| Formula | Case | Theory | Remark | log10 of the net rate per site in s⁻¹ at 150 °C, for this reaction in the absence of competing ones | log10 of the net rate per site in s⁻¹ at 250 °C, for this reaction in the absence of competing ones | log10 of the net rate per site in s⁻¹ at 350 °C, for this reaction in the absence of competing ones | log10 of the net rate per site in s⁻¹ at 450 °C, for this reaction in the absence of competing ones |
|---|---|---|---|---|---|---|---|
| amorphous MoO$_3$ with 4.1 × 10¹⁴ OH/cm² (model of Mo native oxide) | reaction C6H11* + H2 → C6H12 + H* at a full inhibitor layer of 3-hexyne (bound by hexyne + H* → C6H11*; 2.7 per nm²), 1.46 nm² cell, gas at 10 Pa | transition-state theory on rev-vdW-DF2//r2SCAN+rVV10 | r2SCAN+rVV10 missed its lab check on layers' densities and losses; one patch of a glass that a learned potential made; the loss may only thin the layer | -16.9 | -13.0 | -10.3 | -8.4 |